Calculated properties

[DFT-r2SCAN] zinc-blende GaAs (space group F-43m), B on Ga's site next to Zn on Ga's site, charge -1, Cs symmetry: mean distance from B to 4 As neighbours (for the defect's B, 64-site cell, one k-point) = 2.177 Å, net spin moment = 0 μB